[r2SCAN+rVV10] GaEt3 adsorbed on TiN(111), with a full layer of O in the places of the next N, molecular adsorbate, areal density 1.08 nm⁻² (remark: an idealized termination): min. nonbonded d(Ga···O), Ga in adsorbate, O in surface = 2.82 Å
[r2SCAN+rVV10] GaEt3 adsorbed on 4H-SiC(0001), with one OH on each top Si atom, molecular adsorbate, areal density 1.02 nm⁻² (remark: an idealized termination): min. nonbonded d(Ga···O), Ga in adsorbate, O in surface = 2.87 Å